monoclinic Co4Al13 in C2/m by r2SCAN meta-GGA => B_0 132 GPa
orthorhombic Mg15ZrSi16O48 in Cmm2 by r2SCAN meta-GGA => theoretical density 4.20 g/cm^3, E_hull (compound itself excluded from the hull) 298 meV/atom, energy of cohesion 5.81 eV/atom
BaSr15Cu8O24 in C2 by r2SCAN+U => maximum magnetic moment on an individual atom 0.53 μ_B, volume magnetization μ_0M 0.00 T, lowest energy among non-FM spin configurations, referenced to FM -185 meV per magnetic atom
rhombohedral Co4Pd3 in R-3m by r2SCAN meta-GGA => formation energy per atom 0.08 eV/atom
Sr2Ag2NiO2Se2 in I4/mmm by r2SCAN+rVV10 => atomic volume 17.8 Å3/atom
(101)-oriented orthorhombic ZnSiAsP surface in I2_12_12_1 by r2SCAN meta-GGA => E_surf 0.95 J m⁻²
(112)-oriented tetragonal BaPd2Sb2 surface in I4/mmm by r2SCAN+rVV10 => E_surf 0.81 J m⁻²
tetragonal MnGa2 in P4/mmm by r2SCAN meta-GGA => weighted surface energy γ̄ (Wulff shape) 1.092 J m⁻², equilibrium morphology flatness 1, Wulff shape elongation 1.01, sphericity of the Wulff shape 0.93, formation energy ΔE_f for a 5 nm crystallite -0.016 eV/atom
ZrCrSi in Pnma, (111) surface by r2SCAN meta-GGA => workfunction 3.67 eV
NaPrTiO4 in P4/nmm by the study of doping limits (r2SCAN, against HSE06's band edges) => E_C − E_F at the n-type doping limit -0.44 eV, E_pin(p-type) − E_VBM 1.65 eV
(100)-oriented monoclinic Cu2ZnGeTe2Se2 surface in C2 by r2SCAN+rVV10 => depth of the conduction band minimum below the vacuum level in semilocal DFT 4.49 eV, E_vac − E_VBM (semilocal DFT) 4.61 eV
(0001)-oriented hexagonal Cu3Si surface in P6_3/mmc, sites: 1 by RPA, on RPBE's structures => ΔE_H* (RPA) -0.16 eV
Mo9O26 in P2/c, (001) surface by r2SCAN meta-GGA => E_surf 0.87 J m⁻²
monoclinic Mg8Cd8Te3Se12S in C2 by HSEsol => net magnetization 0.00 Bohr magnetons per atom
SnIrSe in Pbca, (001) surface by r2SCAN meta-GGA => workfunction 4.57 eV
HgC3NH10I3 in P21/c by r2SCAN+rVV10 => net magnetization 0.00 Bohr magnetons per atom
tetragonal LiSmW2O8 in I-4 by HSE06 hybrid DFT (remark: 4f levels left out) => calculated minimum direct band gap 5.56 eV
CaNd5In3 in P-62m by r2SCAN meta-GGA => theoretical density 6.58 g/cm^3, E_hull (compound itself excluded from the hull) -3 meV/atom, N(E_F) 0.40 per eV per atom
NiC2O4 in P21/c by r2SCAN+rVV10 => calculated E_g 2.89 eV
orthorhombic LiCoN in Pnma by r2SCAN meta-GGA => atomic volume 10.1 Å3/atom
wurtzite ZnS in P6_3mc by the study of doping limits (r2SCAN, against HSE06's band edges) => E_C − E_F at the n-type doping limit 0.20 eV, E_pin(p-type) − E_VBM -0.44 eV
hexagonal Er3NiCu2Al3 in P-62m by r2SCAN, from the Fermi surface => average plasma frequency 4.05 eV
tetragonal TiRh2Cu in P4/mmm by r2SCAN meta-GGA => atomic volume 13.6 Å3/atom
(001)-oriented orthorhombic Y3BiO7 surface in Cmcm by r2SCAN meta-GGA => E_surf 1.12 J m⁻²